{"compound": "gas-phase abstraction pathway from WF6 + CH3 to WF5 + CH3F", "method": "ωB97X-D3(BJ)", "activation entropy at 298 K and 1 bar (from separated reactants, doublet path) [J/(mol K)]": -99.3, "zero-point contribution to the activation enthalpy (from separated reactants, doublet path) [kJ/mol]": 9.7}
{"compound": "bond scission of adsorbed NBN that gives BN* and N* on iridium (211)", "method": "RPBE//rev-vdW-DF2", "remark": "not checked against measurements", "reaction energy (each species adsorbed separately) [eV]": -1.18}
{"compound": "HfO2, tetragonal, S.G. P42/nmc, cation sites 6.25% Al and 6.25% P", "system": "σ = 0, single SQS configuration, Hf28Al2P2O64", "method": "HSE", "remark": "not checked against measurements; the tetragonal cell is distorted, and is tetragonal only on average", "calculated band gap (counting any defect levels) [eV]": 6.13}
{"compound": "α-cristobalite SiO2(101) with 4.9 single silanols per nm²", "system": "Cl atom (in BCl2; bonded to B; one of 2 alike) of the adsorbed product of the step O-H* + BCl3 → O-BCl2* + HCl, coverage 0.61 per nm²", "method": "HSE06 ΔSCF on r²SCAN+rVV10 geometries", "remark": "its lab check passed, but had no case like this; the product may have lower forms", "core-level Cl 2p3/2 binding energy (from the vacuum level of the adsorbate-free surface, calibrated to one measured line) [eV]": 205.94}
{"compound": "dissociation of adsorbed CH3NH2 into adsorbed CH2NH2 and adsorbed H on the Ru/Si-terminated (110) surface of CsCl-type RuSi", "method": "optB88-vdW//rev-vdW-DF2", "remark": "the same calculation in rev-vdW-DF2 missed its lab check", "activation barrier from the adsorbed reactant [eV]": 1.33, "energy of the transition state relative to the gas-phase reactant [eV]": 0.18}
{"compound": "Al3Ti", "space_group": "I4/mmm", "system": "silver at the aluminum position (Ag(Al)), lowest-energy inequivalent site", "method": "PBEsol on r²SCAN geometries", "remark": "not checked against measurements", "solution energy (against bulk Ag and bulk Al) [eV]": 0.89}
{"compound": "hydroxylated bixbyite In2O3(111), with 3.4 bridging OH per nm²", "system": "band of the Hf-O stretch of O bonded to Hf and three In (mixed with the skeletal bend at In bonded to six O; one mode per cell) at the reacting site after the step O-H* + HfCl4 → O-HfCl3* + HCl, 1.8 nm² cell", "method": "rev-vdW-DF2", "remark": "such values missed their lab check in r2SCAN+rVV10; noisy force constants; the product may have lower forms", "harmonic wavenumber [cm-1]": 665}
{"compound": "gas-phase reaction Ti(nPr)(OMe)3 → TiH(OMe)3 + propene", "method": "transition-state theory on ωB97M(2)//PBE0-D3(BJ)", "remark": "not checked against measurements", "log10 of the high-pressure rate constant in s⁻¹ (200 °C)": -3.8, "log10 of the high-pressure rate constant in s⁻¹ (300 °C)": -0.9, "log10 of the high-pressure rate constant in s⁻¹ (400 °C)": 1.2}
{"compound": "GaHf", "space_group": "Pbcm", "system": "crystal structure from r²SCAN, lattice constants ordered c < b < a", "method": "HSE", "ballistic conductance per area (across the (001) plane) [×10¹⁵ S/m²]": 0.331, "ballistic conductance per area (across the (100) plane) [×10¹⁵ S/m²]": 0.0930, "ballistic conductance per area (across the (010) plane) [×10¹⁵ S/m²]": 0.254, "ballistic conductance per area (across the (110) plane) [×10¹⁵ S/m²]": 0.202, "ballistic conductance per area (across the (101) plane) [×10¹⁵ S/m²]": 0.293, "ballistic conductance per area (across the (011) plane) [×10¹⁵ S/m²]": 0.311}
{"compound": "amorphous In-Zn oxide (In:Zn = 5:1)", "system": "O atom (bonded to 3 In; 2.97 Å from the defect) at interstitial H (charge -1; as H on metal; nearest metals In at 1.9 Å, In at 2.0 Å, In at 2.7 Å, In at 2.9 Å and In at 3.4 Å)", "method": "r²SCAN", "remark": "not checked against measurements; a learned potential made the glass; usually not the lowest form at this charge; includes a lasting rearrangement of the glass; without the cell's charged background, about 0.2 eV higher per unit of positive charge; with the core hole its sign may differ", "initial-state O 1s binding-energy shift (relative to its element's mean in the defect-free film) [eV]": -0.64, "initial-state O 1s binding-energy shift (relative to the same atom without the defect) [eV]": -0.29}
{"compound": "fcc Al(100) roughened by a half-monolayer strip of its own atoms between two straight steps", "system": "terrace width of about 14.1 Å, 80 Å² surface unit cell", "method": "r²SCAN", "remark": "not checked against measurements", "fraction of reflected electrons that keep their in-plane wavevector": 0.44, "fraction of electrons reflected into another band": 0.06}
{"compound": "OH-terminated amorphous Al2O3 (7.2 OH nm⁻²)", "system": "surface O atom (bonded to H and 2 Al; donating an H bond to O; 2.5 Å below the adsorbate-free surface's top heavy atom) beside intact adsorbed SiF2, surface concentration Γ = 0.90 nm⁻²", "method": "r²SCAN+rVV10", "remark": "one small patch, and a learned potential made the glass; the surface is metastable, as it has a lower form; a bond of the surface opens", "bond length O-H [Å]": 1.01, "shortest bond length O-Al [Å]": 1.79, "longest bond length O-Al [Å]": 1.80, "hydrogen-bond length from H to its acceptor (donated to O) [Å]": 1.65}
{"compound": "the gas-phase reaction Cr(acnac)3 → Cr(acnac)2 + acnac", "system": "acnac: 4-methylamino-3-penten-2-onato", "method": "a collision-limit estimate on r²SCAN-D4//PBE0-D3(BJ)", "remark": "not checked against measurements", "log10 of an upper bound on the high-pressure rate constant in s⁻¹ (200 °C)": -14.0, "log10 of an upper bound on the high-pressure rate constant in s⁻¹ (300 °C)": -7.7, "log10 of an upper bound on the high-pressure rate constant in s⁻¹ (400 °C)": -3.3}
{"compound": "clean ruthenium (0001) surface", "system": "tetrakis(dimethylamido)hafnium adsorbed on a full inhibitor layer of thiophene (bound by thiophene → C4H4S*; 2.5 per nm²), 1.57 nm² periodic slab model", "method": "transition-state theory on r²SCAN+rVV10", "remark": "not checked against measurements; with estimated vibrations", "Arrhenius activation energy of molecular desorption (250 °C) [eV]": 1.12, "log10 of the prefactor of molecular desorption in s⁻¹ (250 °C)": 23.6, "log10 of the rate constant of molecular desorption in s⁻¹ (150 °C)": 10.2, "log10 of the rate constant of molecular desorption in s⁻¹ (250 °C)": 12.8}
{"compound": "near-interface regular In–O bond, a-Al2O3 on a-InGaZnO4", "system": "3.3 Å into the amorphous InGaZnO4 from interface 2, total charge 0, reaction: In-O + H2O → In-OH + H-O", "method": "r²SCAN", "remark": "one path at one site in one model; may include a change elsewhere in the stack; not checked against measurements", "energy of the initial state relative to the neutral site alone and H2O in the gas [eV]": -0.39, "energy of the transition state relative to the neutral site alone and H2O in the gas [eV]": 0.17}
{"compound": "monoclinic HfO2", "space_group": "P21/c", "system": "tantalum at the hafnium position (Ta(Hf)), charge 0, spin 1/2, about C1 symmetry, nucleus: O with 1 Ta at 2.01 Å and 2 Hf at 2.07 to 2.13 Å, 2.01 Å from the atom with the most spin", "method": "HSE", "principal ¹⁷O hyperfine value (smallest in size) [MHz]": -1.66, "principal ¹⁷O hyperfine value (middle in size) [MHz]": 6.43, "principal ¹⁷O hyperfine value (largest in size) [MHz]": 8.78, "core-polarization part of the isotropic ¹⁷O hyperfine coupling [MHz]": 0.29}
{"compound": "gas-phase reaction AuMe(PMe3) → AuMe + PMe3", "method": "a collision-limit estimate on CCSD(T)//PBE0-D3(BJ)", "remark": "not checked against measurements", "log10 of an upper bound on the high-pressure rate constant in s⁻¹ (200 °C)": -2.9, "log10 of an upper bound on the high-pressure rate constant in s⁻¹ (300 °C)": 0.7, "log10 of an upper bound on the high-pressure rate constant in s⁻¹ (400 °C)": 3.2}
{"compound": "amorphous Si3N4 surface with 4.3 NH2 nm⁻² and 4.3 NH nm⁻²", "system": "PCl3 adsorbed, 1.16 nm² periodic slab model", "method": "transition-state theory on ωB97M-V//r²SCAN+rVV10", "remark": "not checked against measurements; one patch of a glass that a learned potential made; the adsorbed molecule has a nearly broken bond; the slab has a lower form", "Arrhenius activation energy of molecular desorption (250 °C) [eV]": 0.77, "log10 of the rate constant of molecular desorption in s⁻¹ (150 °C)": 7.7, "log10 of the rate constant of molecular desorption in s⁻¹ (250 °C)": 9.5, "log10 of the rate constant of molecular desorption in s⁻¹ (350 °C)": 10.6, "log10 of the rate constant of molecular desorption in s⁻¹ (450 °C)": 11.5}
{"compound": "dissociative electron attachment to gas-phase Rh(NH2)(OAc)2 yielding rearranged Rh(NH2)(OAc)⁻ and OAc", "method": "r²SCAN-D4//ωB97X-D3(BJ)", "remark": "not checked against measurements", "thermochemical threshold energy at 0 K [eV]": 1.70}
{"compound": "Sn substituting for Al at the (101)[010] symmetric tilt grain boundary in θ-CuAl2", "system": "1.08 solute atoms per nm²", "method": "GGA-PBEsol", "remark": "not checked against measurements; a lower structure of the clean boundary exists", "segregation energy from the same sort of site in bulk CuAl2 (negative if bound) (most stable site) [eV]": -0.32}
{"compound": "Ta", "space_group": "Im-3m", "system": "hydrogen atoms inserted at random interstitial positions, 3.0 defects per 100 lattice sites", "method": "GGA-PBEsol", "density [g/cm³]": 17.1, "volume change from the perfect crystal with as many sites (uncertain by 0.5 points or more) [%]": 0.5}
{"compound": "fragmentation of an isolated CF3COF molecule into CF3⁻ and FCO upon electron attachment", "system": "parent molecule: trifluoroacetyl fluoride", "method": "PBE0-D3(BJ)//ωB97X-D3(BJ)", "remark": "not checked against measurements", "thermochemical threshold energy at 0 K [eV]": 2.19}
{"compound": "wurtzite-structure AlN containing 8.33 at.% calcium and 8.33 at.% silicon relative to total cations", "system": "(0001)-oriented film at +3% biaxial strain, single Al40Ca4Si4N48 special quasirandom structure", "method": "r²SCAN+rVV10", "remark": "not checked against measurements", "longitudinal sound speed along c at open circuit [km/s]": 9.93}
{"compound": "dissociative attachment process e + GeH2(NH2) → H + GeH(NH2)⁻ in the gas phase", "method": "B2GP-PLYP-D3(BJ)//ωB97X-D3(BJ)", "remark": "not checked against measurements", "thermochemical threshold energy at 0 K [eV]": 1.55}